Compound  Symmetry  Method  Result
BaNiRhP2  I-4m2, no. 119  r2SCAN  ρλ product along the least favorable axis 28.1 ×10⁻¹⁶ Ω m²
TiFeCoGa  F-43m, no. 216  HSE06  computed lowest direct bandgap 1.04 eV; computed band gap including spin-orbit coupling 1.01 eV; computed smallest direct gap including spin–orbit coupling (SOC) 1.01 eV
Pt3GaSi2  P21/m, no. 11  r2SCAN  Si 3p orbital occupancy per atom 2.7; Si 3p-band center vs. EF (occupied states) -4.84 eV
ScFeZn4  F-43m, no. 216  r2SCAN  real part of the relative permittivity at 633 nm -2.6; ε″(633 nm) 22